Crystal, Case, Theory, Remark, Result
"first transition state in the aqueous cleavage of the Si-C bond of Si(OH)3-C2H5 (a cluster model of a low-k film, as made or after a plasma) by HF2⁻", "3 further explicit waters, etchant at 1 mol/L, associative path; at this point: Si-F forms", ωB97M-V/SMD//B3LYP-D4, -, Wiberg bond order between the central Si and the leaving C 0.77; IAO atomic charge at the Si centre 1.82 e; charge of the departing C atom in the intrinsic atomic orbital basis -0.74 e; Si-F Wiberg bond order (forming bond) 0.19
the second transition state in the aqueous cleavage of the Si-C bond of Si(OH)F2-CH3 (a cluster model of a low-k organosilicate) by HF with H3O⁺, "3 further explicit waters, etchant at 1 mol/L, its parts already together, associative path; at this point: Si-O forms, Si-C breaks and H transfer", ωB97M-V/SMD//B3LYP-D4, -, Wiberg bond order between the central Si and the leaving C 0.46; IAO atomic charge at the Si centre 1.99 e; charge of the departing C atom in the intrinsic atomic orbital basis -0.88 e
TS1 in water for the HF₂⁻ ion breaking the Si-C linkage of Si(OH)₃-CH₃ (cluster model for a low-k organosilicate dielectric), "1 further explicit water, etchant at 1 mol/L, associative path; at this point: Si-F forms", ωB97M-V/SMD//B3LYP-D4, -, Wiberg bond order between the central Si and the leaving C 0.78; IAO atomic charge at the Si centre 1.82 e; charge of the departing C atom in the intrinsic atomic orbital basis -0.93 e; Si-F Wiberg bond order (forming bond) 0.21
second transition state in the aqueous cleavage of the Si-C bond of Si(OH)F2-CH3 (a cluster model of a low-k organosilicate) by water (helped by ethylenediamine), "3 further explicit waters, etchant at 1 mol/L, associative path; at this point: Si-C breaks and H transfer", ωB97M-V/SMD//B3LYP-D4, -, Wiberg bond order between the central Si and the leaving C 0.35; IAO atomic charge at the Si centre 1.95 e; charge of the departing C atom in the intrinsic atomic orbital basis -0.82 e
first transition state in the aqueous cleavage of the Si-C bond of Si(OH)F2-CH2SiH3 (a cluster model of SiC or SiCO) by HF with H3O⁺, "3 further explicit waters, etchant at 1 mol/L, its parts already together, associative path; at this point: Si-F forms and H transfer", ωB97M-V/SMD//B3LYP-D4, -, Wiberg bond order between the central Si and the leaving C 0.81; IAO atomic charge at the Si centre 1.93 e; charge of the departing C atom in the intrinsic atomic orbital basis -1.14 e; Si-F Wiberg bond order (forming bond) 0.17
second transition state in the aqueous oxidation of the Si-C bond of Si(OSiH3)(OH)2-CH3 (a cluster model of a low-k organosilicate) by peracetic acid, "3 further explicit waters, etchant at 1 mol/L, multistep oxidation; at this point: C-O forms, Si-C breaks, O-O breaks and 3 H transfers", ωB97M-V/SMD//B3LYP-D4, "probably too high, as this functional overestimates saddles with a long O-O bond", Wiberg bond order between the central Si and the leaving C 0.49; IAO atomic charge at the Si centre 1.83 e; charge of the departing C atom in the intrinsic atomic orbital basis -0.76 e